Simulation summary

AgMg2AlTe4 in I-42m
functional: r²SCAN+rVV10
contribution of {001} to the surface area of the equilibrium crystal shape (ECS): 3.9 %

Sr2Ti6O11N2 in C2/m
functional: the study of doping limits (r²SCAN, against HSE06's band edges)
p-type dopability limit above the valence band edge: 2.74 eV
n-type doping limit (E_CBM − E_F): 0.44 eV
min(n-type doping limit below CBM, p-type doping limit above VBM): 0.44 eV

Mg2CdTe3 in Cc
functional: r²SCAN with spin-orbit coupling
spin splitting at the top of the valence band with the r2SCAN meta-GGA: 0.000 meV
linear spin-splitting coefficient at the valence band maximum (r2SCAN): 0.04 eV Å
Rashba character of the spin texture around the valence band maximum in r²SCAN: 0.00 %
r²SCAN spin-splitting energy ΔE at the CBM: 0.000 meV
CBM k-linear spin-splitting strength (r2SCAN+SOC): 0.03 eV Å

CaPrAlO4 in Cmcm
functional: the study of doping limits (r²SCAN, against HSE06's band edges)
p-type dopability limit above the valence band edge: 1.44 eV
n-type doping limit (E_CBM − E_F): 0.26 eV
min(n-type doping limit below CBM, p-type doping limit above VBM): 0.26 eV

K3Nb(O2)4 in I-42m, (312) surface
functional: r2SCAN
remark: may be polar
surface energy σ: 0.56 J m⁻²

magnesium selenite in Pnma
functional: r2SCAN
average volume per atom: 11.3 Å³ per atom

Gd3ScO6 in Cmc21
functional: r2SCAN
computed band-gap energy: 4.05 eV

Nb6FeRh in Pm-3, neutral vacant rhodium site
functional: r²SCAN+rVV10
net moment change per monovacancy (ΔM_vac): 0.00 μ_B